First-principles data

With r2SCAN+U, we obtain for Al7 Cr1 H4 O14 in P21 a compression modulus of 206 GPa.
With r2SCAN+rVV10, we obtain for Co1 Cr1 O4 in Cmcm a compression modulus of 87 GPa.
With DFT-r2SCAN, we obtain for As1 Ta1 in I41md a compression modulus of 188 GPa.
Calculations on Zr2SnGeTe2 in I4/mmm with DFT-r2SCAN yield a compression modulus of 91 GPa.